Simulation summary

Formula	Symmetry	Theory	Result
Y₆Ni₂Bi	Immm	r2SCAN	imaginary dielectric function ε2 (interband only) at 3 eV 12; imaginary dielectric function ε2 (interband only) at 5 eV 5.9
Y2Be2SiO7	P-421m	r2SCAN	electron DOS effective mass 0.75 m₀; conduction band effective density of states Nc at 300 K 1.6e+19 cm^-3; energy distance from the lowest conduction band to the next 0.38 eV; mh 6.9 m₀; mdh* 12 m₀; effective density of states in the valence band at 300 K 9.9e+20 cm^-3